DFT results

* Ge3MnO8 (Immm), temperature: 300: Boltzmann equation in r2SCAN average frequency-normalised phonon linewidth at room temperature (Boltzmann transport, r2SCAN) 0.82 %, fractional contribution of intermode tunnelling to κ_ph at room temperature from the phonon Boltzmann equation in r2SCAN 1.49 %
* C6Na (P6/mmm): r2SCAN+rVV10 bulk modulus B_0 131 GPa
* magnesium hexafluorogermanate (R-3), temperature: 300: Boltzmann equation in r2SCAN r2SCAN direction-averaged lattice thermal conductivity κ_L at room temperature 7.9 W/(m K), r2SCAN BTE phonon thermal conductivity κ_ph in the direction of poorest heat conduction at room temperature 7.04 W/(m K), κ_L anisotropy (max/min) at room temperature from the r²SCAN phonon BTE 1.35, average frequency-normalised phonon linewidth at room temperature (Boltzmann transport, r2SCAN) 2.07 %, fractional contribution of intermode tunnelling to κ_ph at room temperature from the phonon Boltzmann equation in r2SCAN 4.18 %
* K2HfTe2Cl (P63/mmc): r2SCAN+rVV10 E_f -1.4 eV atom⁻¹